According to DFT-r2SCAN, B$_2$IrLaOs [Fdd2] has an energy of formation of -0.72 eV per atom.